First-principles data

Within PBEsol on r2SCAN geometries, calcium impurity atoms dissolved in TiSi2 (titanium disilicide) [Fddd] (chemical potentials bounded by the elemental phases or spontaneous vacancy formation, competing compounds not considered) (remark: the same calculation in r2SCAN missed its lab check) is found to have an activation energy for Si-vacancy-mediated diffusion at equilibrium under Ti-rich conditions, referenced to the most stable site of 2.29 eV and an equilibrium activation energy for diffusion by the Si vacancy mechanism, relative to its most stable site (Si-rich limit) of 4.95 eV.